First-principles data

According to r2SCAN, CaZr4Pd5 (P4/mmm, tetragonal) has a real permittivity ε′ at 633 nm of -6.0 and a dielectric loss factor ε″ at 633 nm wavelength of 9.5.
According to r2SCAN+rVV10, K2ZnSnBr6 (R3, rhombohedral) has an in-plane (ab) hole effective mass of 5.8 m_e and a c-axis hole effective mass of 1.4 m_e.
According to r2SCAN, LaNi8P5 (Pmmn) has a V/N of 13 Å³/atom.
According to r2SCAN, NaDy(SO4)2·H2O (P3_121, trigonal) has a D_calc of 3.86 g/cm3. When NaDy(SO4)2(H2O) (phase not stated) is measured, the density is 3.78 g/cm³ (298 K, pycnometry).
According to r2SCAN, Mg4Ir2InSn (P-6m2, hexagonal) has a density of states at the Fermi level with spin-orbit coupling of 0.57 per eV per atom.
According to r2SCAN, Mg4NiPd3 (R-3m, rhombohedral) has a mean interband ε″ (800–2500 nm) of 14.
At the HSE06 level, Pu3NH5 (C2/c, monoclinic) (remark: HSE06 closes the semilocal gap, though in our runs on magnetic salts it nearly always widened so narrow a gap, so its electrons may have settled in another state) shows a calculated bandgap energy of 0.0 eV.
At the r2SCAN+rVV10 level, Ba2Pd4Bi3Sb (P-4m2, tetragonal) shows a barium electric field gradient (Vzz) of 0.31 ×10²¹ V/m², an EFG asymmetry parameter η at the Ba site of 0.91, a size of the Ba NMR quadrupolar coupling CQ of 1.77 MHz, a frequency of the uppermost Ba NQR line of 0.997 MHz, an antimony electric field gradient (Vzz) of -17.7 ×10²¹ V/m² and an EFG asymmetry parameter η at the Sb site of 0.00.
At the r2SCAN level, Ca6MgAg5 (P2/m, monoclinic) shows an elastic constant C11 of 56.1 GPa, an elastic constant C12 of 29.8 GPa, an elastic constant C13 of 25.9 GPa, an elastic constant C22 of 51.2 GPa, an elastic constant C23 of 27.0 GPa and an elastic constant C33 of 56.1 GPa.
According to r2SCAN, MgPt6Ge (P4/mmm, tetragonal) has a magnesium electric field gradient (Vzz) of 0.07 ×10²¹ V/m², an EFG asymmetry parameter η at the Mg site of 0.00, a size of the Mg NMR quadrupolar coupling CQ of 0.322 MHz, a frequency of the uppermost Mg NQR line of 0.097 MHz, a germanium electric field gradient (Vzz) of 0.34 ×10²¹ V/m² and an EFG asymmetry parameter η at the Ge site of 0.00.
According to r2SCAN+rVV10, KDy2Cl7 (P21/c) has a nearest-neighbour Dy–Cl distance of 2.66 Å and a nearest-neighbour K–Cl distance of 3.12 Å.
According to r2SCAN+U, BaTi6O11 (Cmc21) has a mean Ba Bader volume of 23.2 Å3, a mean Ti Bader volume of 7.6 Å3 and a mean O Bader volume of 13.1 Å3.